DFT results

| Formula | Symmetry | Method | Remark | Highest-frequency Γ mode without LO–TO splitting [1/cm] |
|---|---|---|---|---|
| ordered Ta0.5Nb0.5O2 | Pmn2_1 | SevenNet-0 (machine-learned potential) | without LO-TO splitting | 594 |
| Al2LuO6Y | P2_1/c | SevenNet-l3i5 (machine-learned potential) | without LO-TO splitting | 819 |
| MgO6Si2Zn | R3 | SevenNet-l3i5 (machine-learned potential) | without LO-TO splitting | 749 |
| Hf2KO6Sc | Amm2 | MACE-MPA-0 (machine-learned potential) | without LO-TO splitting | 782 |